amorphous In-Ga oxide (In:Ga = 3:1), O atom (bonded to 3 In; to 4 In without the defect; 2.67 Å from the defect) at interstitial H (charge -1; as a hydroxyl; nearest metals In at 2.3 Å, In at 2.4 Å, In at 2.7 Å, In at 2.9 Å and In at 2.9 Å) | r2SCAN meta-GGA (remark: such values missed their lab check; a learned potential made the glass; metals trap two of the electrons, and in HSE06 such forms are almost never as stable as charge +1) | NQCC C_Q for ¹⁷O 3.63 MHz | quadrupolar asymmetry parameter η_Q 0.71
H-terminated Si(100)-(2×1) (one H per dimer atom) after addition of 5.1 HCl per nm², recoil ejection of SiH3 from the surface, kick along the outward normal to the group SiH3 as a whole, which has 1 Si-Si bond to the surface and whose Si lies 2.39 Å below the highest atom, 1.18 nm² cell at 0 K, one trajectory after a recoil of 4.047 eV | r2SCAN molecular dynamics | outward z-displacement of SiH3 at time 195.81 fs 3.50 Å | outward z-displacement of SiH3 at time 241.3 fs 4.02 Å | outward z-displacement of SiH3 at time 280.9 fs 4.51 Å
ZnInGaO4 (R3m, rhombohedral), Co_Zn, ordered model, charge +1, 4 unpaired electrons | r2SCAN + T-matrix (remark: not checked against measurements; the defect's scattering is probably a little low; a charged defect's resonance can depend on the cell's size; leaves out scattering by the defect's spin or reorientation; the change in the bonds probably reaches beyond the atoms calculated; the real, disordered material conducts heat much less well) | lowest resonant phonon-scattering frequency, sharp or broad, from the scattering phase shifts 5.4 THz
HfSiO4 (I41/amd, tetragonal), P_Si–N_O pair, charge -1, spin 1/2, about C1 symmetry, nucleus: O with 1 Si at 1.61 Å and 2 Hf at 2.18 to 2.19 Å, 2.19 Å from the atom with the most spin, the higher in isotropic coupling's size of 2 such | DD-PBE0 on HSE06 geometries (remark: this charge is never the stable one) | isotropic hyperfine parameter a for ¹⁷O 7.60 MHz | ¹⁷O dipolar hyperfine coupling T (A∥ = a_iso + 2T) -1.71 MHz | local spin population from Voronoi analysis 0.046 electrons
an extra Ag atom in amorphous AlN, charge +1, mean over cells' lowest sites | r2SCAN meta-GGA (remark: a learned potential made the glass) | Bader partial charge of silver 0.30 e | net magnetic moment (spin) 0.0 μ_B
diamond-cubic Ge, F_i–Si_Ge pair, in its lowest form at each charge | DD-r2SCAN | relaxation volume in charge state -1 with the Fermi level at the valence band maximum 4.3 Å^3 | Ω_rel for q = -1 with E_F at the conduction-band minimum -3.5 Å^3 | dΔE_f/dε for (001) in-plane biaxial strain (positive in tension), q = -1, ε_F = 0 at the VBM -26 meV/% | strain derivative of the defect formation energy for uniaxial stress along [110] (tensile strain positive), charge state -1, E_F at the VBM, minimum over defect orientations -23 meV/% | upper limit over orientations of the formation energy vs. tensile strain slope, uniaxial stress along [110], charge -1, Fermi energy at the valence band edge -2 meV/%
the reaction H2* → 2 H* on Si-terminated tetragonal WSi2(112) precovered with 8.0 Cl per nm², 1.24 nm² cell | harmonic transition-state theory on optB88-vdW//rev-vdW-DF2 (remark: the same calculation in rev-vdW-DF2 missed its lab check on clean surfaces' barriers; the surface itself rearranges; the layer has a lower arrangement that the search missed; may include a further rebuilding of the surface; the saddle is mainly another motion than the bond's breaking) | log10 of the forward rate coefficient in s⁻¹ at 200 °C 2.7 | log10 of the forward rate coefficient in s⁻¹ at 300 °C 4.0 | log10 of the forward rate coefficient in s⁻¹ at 400 °C 4.9
an N dangling bond (backed by two Si and one Ga) with O in place of the N near the interface of Si3N4 on the polar faces of GaN, 1.1 Å into the amorphous Si3N4 from interface 1, the Ga face, (0001), of GaN against Si3N4 | r2SCAN meta-GGA (remark: one site in one model; shallow levels aren't counted) | lowest-energy charge state over the entire GaN bandgap 0.00 e
alpha-quartz SiO2 (P3221, trigonal), Tc_Si, charge -1, spin 2, about C2 symmetry, nucleus: Si with 4 O at 1.58 to 1.63 Å, 3.19 Å from the atom with the most spin, mean of 2 alike | HSE06 hybrid DFT (remark: the isotropic part lacks core polarization) | eigenvalue of A(²⁹Si) closest to zero -4.93 MHz | intermediate-magnitude principal value of the ²⁹Si hyperfine tensor -5.32 MHz | largest-magnitude principal value of the ²⁹Si hyperfine tensor -7.17 MHz
fluorinated monoclinic HfO2(-111) surface at a F coverage of 18.3 nm⁻², ligand transfer F* + CH3COOH → CH3COO* + HF, which hands CH3COO to a top Hf atom (originally bonded to 5 F and 3 O), 1.31 nm² cell | rev-vdW-DF2//r2SCAN+rVV10 (remark: not checked against measurements; other bonds change too; the starting site has a lower form; the surface is metastable, as it has a lower form) | energy of reaction from the isolated reactants to the adsorbed products, without desorption -0.35 eV
titanium substituting for ruthenium at the Σ9 (221)[1-10] symmetric tilt grain boundary in CsCl-type RuAl, substituting on the most compressed Ru site, one solute atom per 0.80 nm² | r2SCAN meta-GGA (remark: not checked against measurements) | segregation energy relative to a substitutional site in bulk RuAl (negative = favorable segregation) -0.05 eV
interstitial H near the interface of SiO2 on Si0.5Ge0.5(001) strained to Si, 0.9 Å into the amorphous SiO2 from interface 2, bonded to 1 O at charge +1, bonded to 1 Si at charge -1, Fermi level at the VBM of Si0.5Ge0.5, against H2 molecules | HISS (remark: one site in one model; its rebonding leaves an atom further out short of a bond; not checked against measurements) | ΔE_f, charge state 0 1.35 eV